DFT results

- (110) Y8Zn2In surface (C2/m), film thickness 14.4 Å: HSE06 workfunction 2.81 eV